Formula, Symmetry, System, Functional, Remark, Result
amorphous InGaZnO4 quenched at 3 K/ps, -, "O atom (of a hydroxyl; neighbours Zn at 1.93 Å (which has 4 O), Zn at 2.04 Å (4 O), In at 2.23 Å (6 O); H at 0.999 Å; 1.0 Å from the defect) at interstitial H (charge -1; as a hydroxyl; nearest metals Ga at 2.3 Å, Zn at 2.5 Å, Zn at 2.6 Å, In at 3.0 Å and Zn at 3.1 Å)", r2SCAN ΔSCF, "a learned potential made the glass; it may ionize in a larger cell; metals trap two of the electrons, and in HSE06 such forms are almost never as stable as charge +1; without the cell's charged background, about 0.2 eV higher per unit of positive charge", O 1s core-level binding energy shift relative to the O average in the defect-free film 0.77 eV
adsorbed WF6 on β-Si3N4(0001) terminated with 6.0 F plus 6.0 NH per nm², -, "coverage 0.67 × 10¹⁴ cm⁻², molecular state", HSE06-D3//r2SCAN+rVV10, not checked against measurements, adsorption energy (negative if bound) -0.41 eV
"TiN (100), bare", -, "full inhibitor layer of methanethiol (bound by MeSH → CH3S* + ½ H2), surface cell area 1.78 nm², 6.2 molecules nm⁻²", r2SCAN+rVV10, its electronic state is in doubt, "diameter of the largest gap after removing the most weakly bound molecule 1.4 Å; covered area fraction (van der Waals spheres) 0.94; D_max of the openings in the layer 0.9 Å; mean molecular height above the surface, measured to the topmost atom 4.0 Å"
bare Mo(110), -, "Mo(CO)6 adsorbed on a full inhibitor layer of ethanol (bound by EtOH → C2H5O* + ½ H2; 5.9 per nm²), less one molecule per cell,, 1.54 nm² cell", transition-state theory on rev-vdW-DF2//r2SCAN+rVV10, "not checked against measurements; the adsorbed molecule has taken so much charge that it has all but reacted; the inhibitors move aside, over an unknown barrier; the reference layer relaxed to a lower form; with estimated vibrations", "Arrhenius activation energy for molecular desorption (250 °C) 3.06 eV; lg(k_des/s⁻¹), molecular desorption, T = 150 °C -16.0; lg(k_des/s⁻¹), molecular desorption, T = 250 °C -9.0; lg(k_des/s⁻¹), molecular desorption, T = 350 °C -4.2"
amorphous Ta2O5 with 4.7 OH per nm², -, "reaction aniline → NHPh* + H* (by N-H scission), 1.27 nm² cell, gas at 10 Pa", transition-state theory on ωB97M-V//r2SCAN+rVV10, "r2SCAN+rVV10 missed its lab check on sticking probabilities; one patch of a glass that a learned potential made; the product can fall back, so it assumes a further step that takes 1 s; the slab has a lower form; with estimated vibrations", "log10(r_net / s⁻¹) per site at 150 °C, competing reactions neglected -11.3; log10(r_net / s⁻¹) per site at 250 °C, competing reactions neglected -9.4; log10(r_net / s⁻¹) per site at 350 °C, competing reactions neglected -9.8; log10(r_net / s⁻¹) per site at 450 °C, competing reactions neglected -10.4"
clean Si(001)-(2×1) under +1.5% biaxial strain, -, "reaction N (adatom) + Si (top layer) → N (top layer) + Si (adatom) (an adatom's exchange into the top layer), 2.44 nm² supercell", r2SCAN+rVV10, its electronic state is in doubt, ZPE correction to Ea -0.04 eV
amorphous SiO2 with 4.1 OH/nm², -, "tetrakis(dimethylamido)hafnium adsorbed on a full inhibitor layer of HCOOH (bound by HCOOH + OH* → CHO2* + H2O; 4.1 per nm²), surface cell area 1.45 nm²", r2SCAN+rVV10, not checked against measurements; one patch of a glass that a learned potential made; the slab has a lower form, molecular ΔE_ads (negative for binding) -0.92 eV
gaseous CoCl⁻, -, "quartet, anion of: cobalt monochloride", r2SCAN-D4//ωB97X-D3(BJ), "the doublet is spin-contaminated, so the true gap may differ much", relative electronic energy of the doublet state (quartet = 0) 0.42 eV
β-RhBi2, -, r2SCAN-optimized geometry with lattice parameters a < b < c, r2SCAN with spin–orbit coupling, "without dispersion, so weakly bound layers or chains may lie too far apart", average Fermi velocity 3.65 ×10⁵ m/s
wurtzite GaN, P63mc, "Fe on Ga's site next to a vacancy of N, charge 0, spin 2, about Cs symmetry, nucleus: N with 3 Ga at 1.92 to 1.95 Å and 1 Fe at 1.99 Å, 1.99 Å from the atom with the most spin", r2SCAN on HSE06 geometries, in a test radical the isotropic part was over 25% off the all-electron value, isotropic part of the nitrogen-14 hyperfine tensor 4.63 MHz; dipolar hyperfine coupling T of ¹⁴N (A∥ = A_iso + 2T) 0.64 MHz
the asymmetric 48° grain boundary (0 -1 0)/(3 -2 0) in δ-Ni2Si, -, -, LAK + Landauer transport, the same calculation in r2SCAN missed its lab check on pure metals' clean boundaries; may depend on the cell's size; may not be converged, "resistance–area product (RA) 1.75 fΩ m²; electron reflection coefficient R (mean), (0 -1 0) side incidence 51.6 %; electron reflection coefficient R (mean), (3 -2 0) side incidence 54.0 %; Landauer G/A 0.3011 ×10¹⁵ S/m²"
adsorbed HF on Rh(211), -, -, detailed balance with unit sticking on r2SCAN+rVV10//rev-vdW-DF2, the same calculation in rev-vdW-DF2 missed its lab check on binding energies; the slab's lower magnetic state isn't used, log10 of the rate constant for desorption in s⁻¹ at 200 °C 9.5; log10 of the rate constant for desorption in s⁻¹ at 300 °C 10.3; log10 of the rate constant for desorption in s⁻¹ at 400 °C 10.8
amorphous GeO2, -, "reaction Ge-O + H2O → Ge-OH + H-O of one molecule with one Ge-O bond, at one 1.76 Å bond picked as typical, with the attacked Ge bonded to 4 O, and the leaving O to 2 Ge at an angle of 126° to the bond", r2SCAN on r2SCAN+rVV10 geometries, "barely checked against measurements; a learned potential made the glass; probably about 0.2 eV too low, to judge by coupled cluster on molecules; the highest of 2 saddles", transition state energy ETS (referenced to the free gas and pristine glass) 0.92 eV
Cu, Fm-3m, "Ti-P complex formed by replacing two Cu atoms with one Ti and one P, 108-atom host supercell", r2SCAN, "not checked against measurements; only an order of magnitude, with no vibrational entropy", "base-10 logarithm of the mass-action constant for pair formation at 100 °C (dilute solution, concentrations per host atom) 5.2; base-10 logarithm of the mass-action constant for pair formation at 400 °C (dilute solution, concentrations per host atom) 3.4"
one Bi atom on free-standing graphene with a six-atom hole (one ring) whose 6 rim atoms each carry one H, -, -, r2SCAN+rVV10, this method missed its lab check, "binding energy at the global-minimum site with respect to the free atom, positive if bound 0.27 eV; transition-state energy for penetration relative to the free atom 1.68 eV; ΔE at the most stable site vs. bulk Bi 2.28 eV; saddle-point energy for Bi permeation through the sheet, relative to bulk Bi 4.23 eV; most favourable site energy, adatom on the perfect sheet taken as zero -0.09 eV; ΔETS for passing through the sheet (ref. adatom on pristine sheet) 1.86 eV"
wz-GaN with a cation-site Y concentration of 33.3%, -, "Ga32Y16N48 SQS (one configuration), (0001) film strained biaxially by -3%, homogeneous +P to -P or reverse switching through the layered hexagonal structure", LDA, the same calculation in r2SCAN+rVV10 missed its lab check; real films switch at far lower fields, "forward intrinsic coercive field (maximum-slope estimate from the switching path) 40.1 MV/cm; ideal coercive field from the steepest point of the switching energy profile, backward 42.9 MV/cm"
gas-phase reaction S(OiPr)2 → S(OH)(OiPr) + propene, -, -, ωB97M-V//PBE0-D3(BJ), not checked against measurements, ΔH‡_298K for a single step 236.2 kJ mol⁻¹; Gibbs activation energy of the one-step reaction at 298 K and 1 bar 230 kJ mol⁻¹; Gibbs activation energy of the one-step reaction at 500 K and 1 bar 227 kJ mol⁻¹; Gibbs activation energy of the one-step reaction at 700 K and 1 bar 224 kJ mol⁻¹
"HF attack on Ga(OH)2(H2O)–OZn(OH)(H2O)2 with rupture of the Ga–O bond in aqueous solution (molecular model of indium, gallium, zinc or tin oxides such as IGZO or ITO)", -, "with 3 extra explicit water molecules and 1 M etchant, route where the new group first attaches to the metal", LC-ωPBE-D3(BJ)/SMD//B3LYP-D4, "this method missed its lab check; includes the metal's uptake of water; the metal may hold too few waters; forms with a further bridge, which can be much lower, were left out", "G(reactant complex) − G(separated reactants) at 25 °C -24.2 kJ mol⁻¹; Gibbs free energy of the first transition state (Ga-F bond formation) relative to the separated reactants at 25 °C 4.1 kJ mol⁻¹; relative free energy of the pre-cleavage intermediate carrying a new non-aqua ligand on the metal (25 °C, sum of isolated reactants set to zero) -18.5 kJ mol⁻¹; ΔG_TS2 relative to the free reactants (Ga-O breaking, T = 25 °C) 4.5 kJ mol⁻¹; ΔGPC relative to isolated reactants (T = 25 °C) -11.6 kJ mol⁻¹"
wurtzite AlN, -, "C at the N position complexed with interstitial H, charge +1, spin 1/2, about Cs symmetry, nucleus: N with 4 Al at 1.85 to 1.92 Å, 3.09 Å from the atom with the most spin, mean of 2 alike", PBEsol on HSE06 geometries, -, isotropic part of the nitrogen-14 hyperfine tensor 2.29 MHz; dipolar hyperfine coupling T of ¹⁴N (A∥ = A_iso + 2T) 2.75 MHz; ¹⁴N nuclear quadrupole coupling constant 0.33 MHz; Voronoi spin population of the atom 0.052 electrons
diamond cubic Si, Fd-3m, "interstitial Y, charge 0, spin 3/2, about Td symmetry, nucleus: Si with 4 Si at 2.35 Å, 9.73 Å from the atom with the most spin, mean of 12 alike", PBEsol on HSE06 geometries, the ground state is unsure; probably depends on the cell's size; the isotropic part lacks core polarization, ²⁹Si a_iso -4.17 MHz; ²⁹Si dipolar hyperfine coupling T (A∥ = a_iso + 2T) -0.04 MHz
gaseous TiOBr2, -, name: dibromooxotitanium, ωB97M-V without VV10//ωB97X-D3(BJ), -, dipole moment 0.54 D
the gas-phase ligand exchange TiF4 + AlI3 → TiF3I + AlFI2, -, -, ωB97X-D3(BJ), -, Ti–F interatomic distance for the bond that reacts in the first reactant 1.74 Å; Mayer bond order in reactant 1 of the Ti–F bond involved in the reaction 0.98; Hirshfeld atomic charge on titanium in reactant 1 0.84 e; Al–I interatomic distance for the bond undergoing reaction in the second reactant 2.43 Å; Mayer bond index for the Al-I bond that reacts in the second reactant 1.29; aluminum partial charge in reactant 2 (Hirshfeld scheme) 0.35 e
AsO⁺ formation from gas-phase AsOBr (e⁻ + AsOBr → AsO⁺ + Br + 2e⁻), -, -, B2GP-PLYP-D3(BJ)//ωB97X-D3(BJ), not checked against measurements, thermochemical reaction threshold ΔE(0 K) 11.08 eV
Sn-doped polar orthorhombic HfO2 (Pca2₁) with Sn on 18.8% of cation sites, -, "cell relaxed to zero stress, single Hf26Sn6O64 SQS, all units switched together via the tetragonal structure", LDA, the same calculation in r2SCAN+rVV10 missed its lab check; the tetragonal structure is distorted; real films switch at far lower fields, "forward intrinsic coercive field (maximum-slope estimate from the switching path) 18.1 MV/cm; ideal coercive field from the steepest point of the switching energy profile, backward 16.6 MV/cm"
amorphous In-Ga oxide (In:Ga = 1:1), -, "O atom (bonded to 1 In and 2 Ga; 2.92 Å from the defect) at interstitial H (charge -1; as a hydroxyl; nearest metals Ga at 2.4 Å, In at 2.6 Å, Ga at 2.9 Å, Ga at 3.0 Å and Ga at 3.1 Å)", LAK on r2SCAN geometries, "such values missed their lab check; a learned potential made the glass; metals trap two of the electrons, and in HSE06 such forms are almost never as stable as charge +1; includes a lasting rearrangement of the glass", electric quadrupole coupling constant C_Q of the O-17 nucleus 5.34 MHz
monoclinic ZrO2, -, "Zr self-interstitial, charge 0, atom: Zr with 7 O at 2.14 to 2.44 Å and 3 Zr at 2.61 to 2.86 Å, part of the defect", r2SCAN, -, ground-state partial charge on zirconium from Bader analysis 1.55 e; Δq_Bader(Zr) relative to the pristine bulk -1.11 e
"attack of OH⁻, accompanied by N(CH3)4⁺, that cleaves the Ge–Si bond of GeH2(SiH3)-SiH3 (a molecular model of SiGe) in water", -, "microsolvated by 3 additional H2O, c(preassociated etchant) = 1 mol/L, direct path without an adduct", PBE0-D3(BJ)/SMD//B3LYP-D4, this method missed its lab check, "G(reactant complex) − G(separated reactants) at 25 °C 23.9 kJ mol⁻¹; intermediate free energy referenced to the free reactants (bond broken, entering group bonded to the centre, 25 °C) 103.6 kJ mol⁻¹; Gibbs energy ΔG of transition state 2 (transfer of hydrogen) relative to the infinitely separated reactants at 25 °C 111.6 kJ mol⁻¹; ΔGPC relative to isolated reactants (T = 25 °C) 30.2 kJ mol⁻¹"
H interstitial near the amorphous HfO2/amorphous InGa3Zn2O8 interface, -, "amorphous InGa3Zn2O8 layer, 1.2 Å away from interface 2, bonded to 1 oxygen when the charge is +1 and to 2 zinc when it is -1", HSE06, one site in one model; one charge is only metastable; the glass itself may hold the carrier; not converged with the cell's size; this method missed its lab check; includes rebonding, "total mass-weighted displacement, +1/-1 25.0 amu^½ Å"
"H-covered Ru(0001) at a coverage of 23.8 H atoms/nm², starting from the clean surface", -, "removal of one surface atom as RuH(g), 0.76 nm² supercell", RPBE//r2SCAN+rVV10, not checked against measurements; an upper bound, "energy required for removal at the least strongly held site found, any ligands being taken from the surface 5.47 eV"
"Ta_Co in CoAl(110) (Al/Co-terminated, site depth 0.2 Å)", -, -, rev-vdW-DF2, -, height h of Ta above the top atoms of the bare surface -0.09 Å; shift of Ta from its lattice site 0.11 Å; nearest-neighbor Ta–Co distance 2.60 Å; nearest-neighbor Ta–Al distance 2.65 Å; atoms-in-molecules (AIM) charge of tantalum 0.13 e; maximum host-atom displacement Δr_max 0.32 Å
zincblende InSb, -, "interstitial Cu, chemical potentials referenced to the elemental phases", HSE06, an unsure finite-size correction; a lower state may be missing; not checked against measurements, E_form (EF at midgap) 0.75 eV; stable charge state q at midgap EF 1 e; charge-state +1 formation energy (EF at the VB maximum) 0.56 eV
gaseous GaMeCl2, -, name: dichloro(methyl)gallium, CCSD(T)//ωB97X-D3(BJ), not checked against measurements, adiabatic IP 10.39 eV; EA_ad 1.11 eV; anion VDE 2.35 eV